Simulation summary

| Crystal | Symmetry | Functional | Largest long-lived d-shell local moment in the paramagnetic state [Bohr magnetons] | Maximum instantaneous local moment of a d shell [Bohr magnetons] |
|---|---|---|---|---|
| RhPtMnTa | #119 | PBEsol+DMFT | 3.057 | 3.333 |